{"compound": "OH-terminated amorphous HfO2 (6.7 OH nm⁻²)", "system": "reaction [C4H9S]* + HfCp(OMe)3 → OMe* + [C4H9S]Hf(C5H5)(OMe)2 (HfCp(OMe)3 = (cyclopentadienyl)trimethoxohafnium) at a full inhibitor layer of butanethiol (bound by BuSH + OH* → C4H9S* + H2O; 3.3 per nm²), 1.19 nm² supercell, gas pressure 10 Pa", "method": "transition-state theory on r2SCAN+rVV10", "remark": "not checked against measurements; from a constrained structure, not a true saddle; in the adsorbed product the ligand only bridges to the surface; one patch of a glass that a learned potential made; with estimated vibrations", "log10 of the net rate per site in s⁻¹ at 150 °C, ignoring competing reactions": -1.7, "log10 of the net rate per site in s⁻¹ at 250 °C, ignoring competing reactions": -2.8, "log10 of the net rate per site in s⁻¹ at 350 °C, ignoring competing reactions": -3.5}
{"compound": "NH2-terminated α-cristobalite SiO2(101) (4.9 NH2/nm²)", "system": "Mo(CO)6 adsorbed, 1.63 nm² supercell", "method": "transition-state theory on HSE06-D3(BJ)//r2SCAN+rVV10", "remark": "not checked against measurements; the slab has a lower form; the surface is metastable, as it has a lower form", "Arrhenius E_des for intact molecular desorption at 250 °C [eV]": 0.45, "log10 of the molecular desorption rate constant in s⁻¹ at 150 °C": 11.2, "log10 of the molecular desorption rate constant in s⁻¹ at 250 °C": 12.3, "log10 of the molecular desorption rate constant in s⁻¹ at 350 °C": 13.0}
{"compound": "bare Ru(0001) slab", "system": "reaction C6H18NSi2* → CH2* + C5H16NSi2* at a full inhibitor layer of hexamethyldisilazane (bound by SiMe3(NHSiMe3) → Si2C6H18N* + ½ H2; 1.9 per nm²), 1.57 nm² supercell", "method": "RPBE//r2SCAN+rVV10", "remark": "r2SCAN+rVV10 missed its lab check on layers' densities and losses; the products may lie far above their lowest places", "reaction energy to the adsorbed products [eV]": -0.21}
{"compound": "TiN(111), with a full layer of O in the places of the next N, and H on one O in three", "system": "reaction O-H* + Ru(tmm)(CO)3 → O-Ru(CO)3(tmm·H)* (Ru(tmm)(CO)3 = tricarbonyl(trimethylenemethane)ruthenium) at a full inhibitor layer of 3-hexyne (bound by hexyne + H* → C6H11*; 3.1 per nm²), 1.62 nm² cell", "method": "rev-vdW-DF2//r2SCAN+rVV10", "remark": "not checked against measurements; a structure isn't fully relaxed; from a constrained structure, not a true saddle; other bonds change too", "ΔETS (vs. separated reactants) [eV]": 3.17, "barrier height measured from the adsorbed state [eV]": 3.51, "increase in TS energy caused by the inhibitor, relative to the uninhibited surface, each at its best site [eV]": 2.24}